Calculated properties

free-standing (-111) slab of monoclinic (P21/c) ZrO2 with 2 cation layers, with 4 H2O taken up on each face per 44 Å² cell / r2SCAN+rVV10 (remark: not checked against measurements) / effective coordination number in cation layer 1 (counted from the surface, mean of both faces): 6.7
free-standing (-111) slab of monoclinic (P21/c) Hf0.5Zr0.5O2 with 6 cation layers, Hf and Zr in alternate planes, bare / r2SCAN+rVV10 (remark: not checked against measurements) / effective coordination number in cation layer 1 (counted from the surface, mean of both faces): 5.8 / effective coordination number in cation layer 2 (counted from the surface, mean of both faces): 6.8 / effective coordination number in cation layer 3 (counted from the surface, mean of both faces): 6.7